{"compound": "a-In–Ga–Zn–O with cation ratio In:Ga:Zn = 1:3:6", "system": "O atom (bonded to 1 In, 1 Ga and 1 Zn; 2.93 Å from the defect) at an O vacancy (charge 0; the missing O was bonded to 2 Ga and 1 Zn; nearest metals Ga at 1.5 Å, Ga at 1.6 Å, Zn at 2.4 Å, Ga at 3.3 Å and Zn at 3.5 Å)", "method": "LAK on r²SCAN geometries", "remark": "such values missed their lab check; a learned potential made the glass", "quadrupole coupling C_Q of ¹⁷O [MHz]": 4.44}
{"compound": "baddeleyite-type hafnium dioxide", "system": "vanadium replacing Hf, charge +2, spin 1/2, about C1 symmetry, nucleus: O with 1 V at 1.87 Å and 3 Hf at 2.29 to 2.78 Å, 2.44 Å from the atom with the most spin", "method": "r²SCAN on HSE06 geometries", "remark": "a lower, rearranged state exists; in a test radical the isotropic part was over 25% off the all-electron value", "isotropic ¹⁷O hyperfine coupling a [MHz]": -23.8, "axial ¹⁷O hyperfine coupling b (A∥ = a + 2b) [MHz]": -17.3}
{"compound": "a-InGaO (In:Ga = 1:1)", "system": "In atom (bonded to 6 O at 2.06 to 2.48 Å), defect-free, melt-quenched sample 5", "method": "LAK on r²SCAN geometries", "remark": "such values missed their lab check, which had only other elements; a learned potential made the glass", "quadrupole coupling C_Q of ¹¹⁵In [MHz]": -147}
{"compound": "titanium silicocarbide", "space_group": "P63/mmc", "system": "Mg diffusing by the vacancy mechanism, replacing silicon, with a silicon-site vacancy as its partner", "method": "r²SCAN", "remark": "not checked against measurements; activation energies built on it missed their lab check", "migration barrier (within the (001) plane) [eV]": 1.18, "top of the highest hop in which the guest moves (above the lowest guest-vacancy pair) [eV]": 1.18}
{"compound": "polar orthorhombic (Pca21) HfO2 with Y on 6.25% of the cation sites and Nb on 6.25% of the cation sites", "system": "(001) film, 0% biaxial strain, Hf28Y2Nb2O64 SQS cell, homogeneous polarization switching via Pbcm with O crossing the cation planes", "method": "r²SCAN", "remark": "the same calculation in r2SCAN+rVV10 missed its lab check; real films switch at far lower fields", "intrinsic coercive field from the path's steepest slope (forward) [MV/cm]": 18.3, "intrinsic coercive field from the path's steepest slope (backward) [MV/cm]": 18.1}
{"compound": "anatase (titania)", "system": "Y_{Ti}–H_{i}, charge +1, spin 1/2, about Cs symmetry, nucleus: O with 2 Ti at 2.13 Å and 1 Y at 2.34 Å, with the most spin", "method": "HSE06", "remark": "a lower, rearranged state exists", "isotropic ¹⁷O hyperfine coupling a [MHz]": -48.7, "axial ¹⁷O hyperfine coupling b (A∥ = a + 2b) [MHz]": -131, "quadrupole coupling eQVzz/h of ¹⁷O [MHz]": -14.7, "field-gradient asymmetry η": 0.30, "net spin on the atom (in its Voronoi cell) [electrons]": 0.897, "net s spin on the atom (in its PAW sphere) [electrons]": 0.013}
{"compound": "reaction Ru(dmbd)(CO)3* → Ru(CH3C(CH2)C(CH2)CH2)(CO)3* + H* on Al-terminated RuAl(100) precovered with 6.2 CH3 per nm²", "system": "1.61 nm² cell, dmbd: 2,3-dimethylbutadiene", "method": "RPBE//rev-vdW-DF2", "remark": "the barrier may be too high, as the path starts above the reactants' lowest state; the reactant is unbound in this method, so this means little", "activation barrier from the adsorbed reactant [eV]": 4.31}
{"compound": "amorphous InGaZnO4", "system": "In atom (bonded to 5 O; 3.92 Å from the defect) at an O vacancy holding one H (charge -1; as H on metal; the missing O was bonded to 1 In and 2 Ga; nearest metals Ga at 1.7 Å, Ga at 1.8 Å, In at 2.4 Å, Zn at 2.8 Å and Zn at 3.2 Å)", "method": "r²SCAN", "remark": "not checked against measurements; a learned potential made the glass; metals trap two of the electrons, and in HSE06 such forms are almost never as stable as charge +1; without the cell's charged background, about 0.2 eV higher per unit of positive charge; with the core hole its sign may differ", "initial-state In 1s binding-energy shift (relative to its element's mean in the defect-free film) [eV]": -0.14, "initial-state In 1s binding-energy shift (relative to the same atom without the defect) [eV]": -0.21}
{"compound": "a-In–Ga–Zn–O with cation ratio In:Ga:Zn = 2:3:1", "system": "O atom (bonded to 2 In and 2 Ga at 1.83 to 2.30 Å), defect-free, melt-quenched sample 6", "method": "LAK on r²SCAN geometries", "remark": "such values missed their lab check; a learned potential made the glass; the sign means little, as η is near 1", "quadrupole coupling C_Q of ¹⁷O [MHz]": -3.38}
{"compound": "nitrogen-containing SiO2 on the ±(0001) surfaces of 4H-SiC", "system": "interstitial H (charge -1; 3.1 Å into the amorphous SiO2 from the interface at the Si face (0001) of 4H-SiC; nearest its centre are H at 0.0 Å, Si at 1.5 Å and O at 2.2 Å) in a stack", "method": "PBEsol on HSE06 geometries", "remark": "atoms' shifts narrowly missed their lab check; one small model of the interface", "initial-state O 1s binding-energy shift caused by the defect (one atom 3.5 Å from the defect's centre) [eV]": -0.62, "initial-state O 1s binding-energy shift caused by the defect (one atom 3.6 Å from the defect's centre) [eV]": -0.40, "initial-state O 1s binding-energy shift caused by the defect (one atom 3.7 Å from the defect's centre) [eV]": -0.58, "initial-state Si 2p binding-energy shift caused by the defect (one atom 3.9 Å from the defect's centre) [eV]": -0.43}
{"compound": "breaking of the Si-N bond by HF2⁻(aq) in SiN_x modeled as the cluster Si(OH)3-NHSiH3", "system": "6 additional explicit water molecules, 1 M etchant, associative mechanism", "method": "PBE0-D3(BJ)/SMD//B3LYP-D4", "remark": "this method missed its lab check", "Gibbs energy of the reactant complex relative to the separated reactants (25 °C) [kJ/mol]": 7.7, "Gibbs energy of the first transition state relative to the separated reactants (Si-F forms, 25 °C) [kJ/mol]": 55.0, "Gibbs energy of the intermediate relative to the separated reactants (adduct, 25 °C) [kJ/mol]": 4.0, "Gibbs energy of the second transition state relative to the separated reactants (Si-N breaks, 25 °C) [kJ/mol]": 10.4, "Gibbs energy of the product complex relative to the separated reactants (25 °C) [kJ/mol]": -29.2}
{"compound": "(001)-oriented polar orthorhombic HfO2 (space group Pca2_1) between short-circuited titanium-terminated TiN(111) electrodes", "system": "8 cation planes thick, rock-salt TiN strained to fit the film, abrupt single-domain model, polarization counted from cubic fluorite, with 1/2 O removed and 1/2 F added for each outermost cation at its top interface, polarized away from the top interface, at the interface that the polarization points toward", "method": "r²SCAN+rVV10", "remark": "not checked against measurements", "distance from the film's outermost cations to the electrode's first plane [Å]": 2.60, "buckling of the electrode's first plane [Å]": 0.25, "Bader charge of the nearer half of the electrode [e/nm²]": 4.00, "mean Bader charge of the film's outermost O [e]": -1.34, "greatest height of the film's O beyond its outermost cations [Å]": 1.39}
{"compound": "*CH3CHCH2 → *CH2CHCH2 + *H over Ir(100)", "method": "r²SCAN+rVV10//rev-vdW-DF2", "remark": "the same calculation in rev-vdW-DF2 missed its lab check", "activation barrier from the adsorbed reactant [eV]": 0.26, "energy of the transition state relative to the gas-phase reactant [eV]": -1.69}
{"compound": "amorphous Y2Si2O7", "system": "reaction Si-O + NH3 → Si-NH2 + H-O of one molecule with one Si-O bond, at one 1.61 Å bond picked for a low transition state, with the attacked Si bonded to 4 O, and the leaving O to 1 Si and 2 Y at angles of 88° and 141° to the bond", "method": "r²SCAN+rVV10", "remark": "this method missed its lab check on reaction energies; a learned potential made the glass; other bonds change too; the search is unsure in glasses with a metal; the attacked bond doesn't fully break", "reaction energy (from the free gas and the empty glass, negative if favourable) [eV]": 0.04}
{"compound": "Ti-doped tetragonal Hf0.5Zr0.5O2 (P42/nmc) with 12.5% of the cation sites substituted", "system": "in-plane cell vectors of the polar phase's (111) plane scaled by +2% biaxial strain, own orientation of lowest energy, one special quasi-random Hf14Zr14Ti4O64 cell", "method": "r²SCAN", "remark": "the same calculation in r2SCAN+rVV10 missed its lab check; the tetragonal cell is distorted, and is tetragonal only on average", "energy relative to the polar Pca21 film [meV per formula unit]": 3.8}
{"compound": "α-cristobalite SiO2(101) surface with 2.4 trimethylsiloxy groups/nm² and 2.4 OH/nm²", "system": "etch step (*O)Si(CH3)3 + HF(g) + H2O(g) → (*O)SiF(CH3)2 + CH4(g) + H2O(g) (HF replacing CH3, with H2O as the proton's relay), lateral cell area of 1.63 nm²", "method": "r²SCAN+rVV10", "remark": "not checked against measurements", "co-adsorption energy of both molecules before reaction (negative if bound) [eV]": -1.49, "reaction energy (from the separated reactants to the separated products) [eV]": -1.98, "reaction energy (from the separated reactants to the adsorbed products, before desorption) [eV]": -2.44, "desorption energy of both gaseous products [eV]": 0.46}
{"compound": "the gas-phase dissociation Pt(OH)(dmap) → Pt(dmap) + OH", "system": "dmap: 1-dimethylamino-2-propoxo", "method": "ωB97M-V//ωB97X-D3(BJ)", "remark": "not checked against measurements", "bond dissociation energy at 0 K [eV]": 3.94}
{"compound": "transfer of one chlorine atom from Al(CH3)2Cl* to the surface, leaving Al(CH3)2*, on Al/Co-terminated CoAl(110) at an initial coverage of 14.3 Al* per nm²", "system": "simulation cell of 0.91 nm² in the surface plane", "method": "harmonic transition-state theory on optB88-vdW//rev-vdW-DF2", "remark": "the same calculation in rev-vdW-DF2 missed its lab check on clean surfaces' barriers; an adsorbed state may be short-lived; further bonds break past the saddle", "log10 of the backward rate constant in s⁻¹ (300 °C, per site at unit coverages)": 11.0}
{"compound": "F interstitial in a TiN(001)/monoclinic ZrO2(010)/TiN(001) stack containing 5.5 additional O per nm²", "system": "within the electrode, d = 2.4 Å from interface 1, 9.2×10¹³ cm^-2", "method": "r²SCAN", "remark": "one site in one model; the defect moves or rebonds away from this site; not checked against measurements", "formation energy at the electrode's Fermi level (against F2 molecules) [eV]": -0.32}
{"compound": "silicon", "space_group": "Fd-3m", "system": "In substituting for Si at the vacancy-type Frank partial dislocation, Burgers vector 1/3⟨111⟩, line along ⟨110⟩, fault plane (111), core structure: 5/7 ring, with every atom fourfold, one defect per 15.4 Å of line", "method": "r²SCAN", "remark": "not checked against measurements", "transition level above the bulk valence band (+1/0, at the core) [eV]": 0.40, "transition level above the bulk valence band (0/-1, at the core) [eV]": 0.43, "transition level above the bulk valence band (0/-1, in the bulk) [eV]": 0.07}
{"compound": "a-In–Ga–Zn–O with cation ratio In:Ga:Zn = 2:1:3", "system": "Zn atom (bonded to 4 O; 3.89 Å from the defect) at an O vacancy (charge +2; the missing O was bonded to 2 Ga and 2 Zn; nearest metals Ga at 2.1 Å, Zn at 2.2 Å, Zn at 2.4 Å, Ga at 2.4 Å and Zn at 3.2 Å)", "method": "LAK on r²SCAN geometries", "remark": "such values missed their lab check; a learned potential made the glass", "quadrupole coupling C_Q of ⁶⁷Zn [MHz]": 21.0}
{"compound": "Ge4SeS3", "space_group": "P-1", "system": "P_{S}, ordered compound, not a random alloy, Wyckoff site 2i, 3 × Ge at d_avg = 2.44 Å", "method": "r²SCAN+rVV10", "distance from the P atom to its nearest neighbour, Ge (charge 0) [Å]": 2.41, "displacement of the P atom from the lattice site (charge 0) [Å]": 0.14, "distance from the P atom to its nearest neighbour, Ge (charge -1) [Å]": 2.43, "displacement of the P atom from the lattice site (charge -1) [Å]": 0.14}
{"compound": "Ru(0001) with one hcp-bound O atom per four top-layer Ru atoms (2×2 periodicity)", "system": "Cl atom (bonded to 3 Ru of the surface; one of 2 alike) of reacted SiMeCl3 (split into CH3ClSi (on O and Ru) and 2 × Cl (on Ru)), coverage = 0.99/nm2", "method": "r²SCAN ΔSCF on r²SCAN+rVV10 geometries", "remark": "its lab check passed, but had no case like this; other products may be lower", "core-level Cl 2p3/2 binding energy (from the Fermi level, calibrated to one measured line) [eV]": 198.46}
{"compound": "surface-fluorinated monoclinic HfO2(-111) (F coverage: 18.3 atoms/nm²)", "system": "reaction Hf(dmae)2* + F* + Hdmae(g) → Hf(dmae)3* + HF(g) (dmae = 2-dimethylaminoethoxide) at a top Hf atom (originally bonded to 6 F; already out on the surface, 6.3 Å from its lattice site), rebuilt surface structure, A_cell = 1.31 nm²", "method": "rev-vdW-DF2//r²SCAN+rVV10", "remark": "not checked against measurements; crowded by its periodic images; includes a rearrangement of the surface; the surface has many rebuilt forms, and lower ones may exist; the surface is metastable, as it has a lower form", "reaction energy of the ligand's uptake [eV]": 0.26}
{"compound": "the aqueous equilibrium [Mg(C2O4)(H2O)4] ⇌ [Mg(C2O4)(OH)(H2O)3]⁻ + H⁺", "system": "ligand, in any protonation state: oxalate", "method": "PBE0-D3(BJ)/SMD//B3LYP-D4 with no outer waters and a literature proton hydration energy", "remark": "the same calculation in ωB97M-V/SMD missed its lab check; the method's mean absolute error on like measurements is 4.1 log units", "pKa at 25 °C": 16.3}
{"compound": "orthorhombic antipolar HfO2 (space group No. 61, Pbca) containing aluminum on 9.38% and vanadium on 9.38% of its cation sites", "system": "stress-free, Hf26Al3V3O64 SQS supercell, one configuration", "method": "HSE06 on r²SCAN+rVV10 geometries", "remark": "not checked against measurements", "calculated band gap (counting any defect levels) [eV]": 3.1}
{"compound": "reaction Hf(CH3)(Cp)* → Hf(CH3)* + (Cp)* on Si-terminated HfSi(210) (axes b < c < a)", "method": "optB88-vdW//rev-vdW-DF2", "remark": "this method puts whole depositions too far uphill", "reaction energy (each species adsorbed separately) [eV]": 1.41}
{"compound": "an As dangling bond (backed by one Al, one Ga and one In) near the interface of Al2O3 on As-terminated In0.5Ga0.5As(001)", "system": "1.0 Å into the In0.5Ga0.5As from interface 2, the lower As-terminated (001) face of In0.5Ga0.5As against Al2O3, total charge 0, reaction: As• + H2O → As-OH + H", "method": "r²SCAN", "remark": "one path at one site in one model; the released atom ends up bonded, not free; an end point may not be fully relaxed; the path dips below its start; not checked against measurements", "reaction energy (final less initial state) [eV]": 0.89}
{"compound": "an extra Ir atom in borophosphosilicate glass with three B and two P to 14 Si", "system": "charge 0, mean over cells", "method": "r²SCAN+rVV10 on r²SCAN geometries", "remark": "not checked against measurements; the glass is a bond-switching model", "barrier to migrate 10 Å from its lowest site [eV]": 2.55}
{"compound": "aqueous equilibrium [HfF3(OH)(H2O)2] + HF + H2O ⇌ [HfF4(H2O)4]", "method": "r²SCAN-D4/SMD//B3LYP-D4 with no outer waters", "remark": "not checked against measurements, and ωB97M-V/SMD's mean absolute error on binding constants is 9.3 log units", "log10 of the equilibrium constant at 25 °C": 6.5}
{"compound": "cubic yttrium(III) oxide", "system": "Ca_{Y}–Ge_{Y}, charge +2, spin 1, on the Y site with 6 O at a mean 2.28 Å and the Y site with 6 O at a mean 2.28 Å, about C1 symmetry, nucleus: O with 3 Y at 2.25 to 2.35 Å, 4.65 Å from the atom with the most spin", "method": "PBEsol on HSE06 geometries", "isotropic ¹⁷O hyperfine coupling a [MHz]": -11.0, "axial ¹⁷O hyperfine coupling b (A∥ = a + 2b) [MHz]": -43.4, "quadrupole coupling eQVzz/h of ¹⁷O [MHz]": -9.97, "net spin on the atom (in its Voronoi cell) [electrons]": 0.595}
{"compound": "magnesia", "space_group": "Fm-3m", "system": "F_{O}–Ti_{Mg}, charge 0, spin 3/2, about Cs symmetry, nucleus: O with 6 Mg at 2.09 to 2.14 Å, 4.58 Å from the atom with the most spin, mean of 2 alike", "method": "HSE06", "principal ¹⁷O hyperfine value (smallest in size) [MHz]": -1.60, "principal ¹⁷O hyperfine value (middle in size) [MHz]": -1.61, "principal ¹⁷O hyperfine value (largest in size) [MHz]": -2.13, "core-polarization part of the isotropic ¹⁷O hyperfine coupling [MHz]": 0.00}